First-principles data

* In2 S1 Se1, 2D sheet: GGA-PBEsol (remark: doubtful) E_vac − E_CBM 4.52 eV
* Bi3 Sb1 Te6, 2D sheet, uniaxial Δa/a0 = +2%, with a the shortest lattice vector: optB86b-vdW E_vac − E_CBM 4.75 eV
* Bi2 In1 Sb1 Se6, 2D sheet: HSE06@PBE (remark: doubtful) E_vac − E_CBM 4.59 eV
* Ge2 S1 Se1, 2D sheet: GGA-PBEsol E_vac − E_CBM 3.38 eV
* P1 Sb1, 2D sheet, in-plane εxx = εyy = +4.5%: revPBE+SOC (remark: doubtful) E_vac − E_CBM 4.15 eV
* In6Se5S, sheet, +2.4% biaxial strain in its plane: LDA E_vac − E_CBM 4.86 eV
* Sb4Se3Te3, sheet: PBE+D3(BJ) (remark: doubtful) E_vac − E_CBM 4.30 eV
* Mo1 O3, 2D sheet: r2SCAN+rVV10 E_vac − E_CBM 6.69 eV
* Hf1 Pt1 S1 Se3, 2D sheet, in-plane εxx = εyy = +3%: HSE06@PBE (remark: doubtful) E_vac − E_CBM 4.69 eV
* Cd1 Cl4 Mn1, 2D sheet, ΔL/L0 = +2% along the in-plane direction orthogonal to a shortest lattice vector, other dimensions clamped: HSE E_vac − E_CBM 3.22 eV
* Sb2 Te3, 2D sheet, in-plane εxx = εyy = +0.5%: HSE E_vac − E_CBM 4.38 eV
* Mo1 S1 Te1, 2D sheet, uniaxial Δa/a0 = +1%, with a the shortest lattice vector: GGA-PBE (remark: doubtful) E_vac − E_CBM 4.90 eV